At the r2SCAN level, La5AlTe4 (space group #87) shows a bulk modulus B_0 of 53 GPa.
At the r2SCAN level, the (20-21) facet of Li2Ni12Si7 (space group #174) (NM calculation) shows a surface energy per unit area of 1.73 J m-2.